First-principles data

H-transfer step from adsorbed CHCHCHCHCCC to the Mo(110) surface, CHCHCHCHCCC* → CCHCHCHCCC* + H* by harmonic transition-state theory on r2SCAN+rVV10//rev-vdW-DF2 (remark: the same calculation in rev-vdW-DF2 missed its lab check on barriers) → log10 of the forward rate constant in s⁻¹ (200 °C) 9.7, log10 of the forward rate constant in s⁻¹ (300 °C) 10.3, log10 of the forward rate constant in s⁻¹ (400 °C) 10.8, log10 of the backward rate constant in s⁻¹ (300 °C, per site at unit coverages) 4.9
CH2NH* dissociation to CH2N* + H* on Si-terminated PtSi(011) (cell axes ordered b < a < c) by harmonic transition-state theory on rev-vdW-DF2 (remark: this method missed its lab check on barriers) → log10 of the forward rate constant in s⁻¹ (200 °C) -0.3, log10 of the forward rate constant in s⁻¹ (300 °C) 2.1, log10 of the forward rate constant in s⁻¹ (400 °C) 3.9, log10 of the backward rate constant in s⁻¹ (300 °C, per site at unit coverages) 2.2, log10 of the reaction probability per collision from the gas (300 °C) 0.0
the reaction MoOCl* → MoCl* + O* on Mo/N-terminated β-Mo2N(001) by harmonic transition-state theory on optB88-vdW//rev-vdW-DF2 (remark: the same calculation in rev-vdW-DF2 missed its lab check on barriers) → log10 of the forward rate constant in s⁻¹ (200 °C) -5.0, log10 of the forward rate constant in s⁻¹ (300 °C) -1.8, log10 of the forward rate constant in s⁻¹ (400 °C) 0.4, log10 of the backward rate constant in s⁻¹ (300 °C, per site at unit coverages) 7.8
the reaction AlCl3* → AlCl2* + Cl* on Al/Co-terminated CoAl(110) by harmonic transition-state theory on RPBE//rev-vdW-DF2 (remark: it probably has a faster way to split; DFT didn't follow the whole path) → log10 of the forward rate constant in s⁻¹ (200 °C) 7.2, log10 of the forward rate constant in s⁻¹ (300 °C) 8.1, log10 of the forward rate constant in s⁻¹ (400 °C) 8.8, log10 of the backward rate constant in s⁻¹ (300 °C, per site at unit coverages) 5.8, log10 of the reaction probability per collision from the gas (300 °C) -0.3
CHNH2* → NH2* + CH* on Pt(111) by harmonic transition-state theory on RPBE//rev-vdW-DF2 → log10 of the forward rate constant in s⁻¹ (200 °C) 1.7, log10 of the forward rate constant in s⁻¹ (300 °C) 3.8, log10 of the forward rate constant in s⁻¹ (400 °C) 5.3, log10 of the backward rate constant in s⁻¹ (300 °C, per site at unit coverages) 2.7
reaction Ti(CH3CH(CH3)O)3(NH)* + H* → Ti(CH3CH(CH3)O)2(NH)* + CH3CH(CH3)OH* on N/Ti-terminated TiN(100) by harmonic transition-state theory on rev-vdW-DF2 (remark: this method missed its lab check on barriers; the saddle is only one stage's, and another may be higher; DFT didn't follow the whole path) → log10 of the forward rate constant in s⁻¹ (200 °C, per site at unit coverages) -1.9, log10 of the forward rate constant in s⁻¹ (300 °C, per site at unit coverages) 0.8, log10 of the forward rate constant in s⁻¹ (400 °C, per site at unit coverages) 2.6, log10 of the backward rate constant in s⁻¹ (300 °C, per site at unit coverages) 10.3
surface dissociation step CH3CCCCH3* + * → CH3CCCCH2* + H* on Al/Rh-terminated RhAl(110) by harmonic transition-state theory on RPBE//rev-vdW-DF2 → log10 of the forward rate constant in s⁻¹ (200 °C) 4.2, log10 of the forward rate constant in s⁻¹ (300 °C) 5.7, log10 of the forward rate constant in s⁻¹ (400 °C) 6.7, log10 of the backward rate constant in s⁻¹ (300 °C, per site at unit coverages) 3.6
the reaction (CH3)3CNH2* → CH3C(CH3)CH3* + NH2* on N-terminated ε-TaN(10-11) by harmonic transition-state theory on RPBE//rev-vdW-DF2 (remark: further bonds break past the saddle) → log10 of the forward rate constant in s⁻¹ (200 °C) 2.4, log10 of the forward rate constant in s⁻¹ (300 °C) 4.4, log10 of the forward rate constant in s⁻¹ (400 °C) 5.8, log10 of the backward rate constant in s⁻¹ (300 °C, per site at unit coverages) -0.9, log10 of the reaction probability per collision from the gas (300 °C) -4.4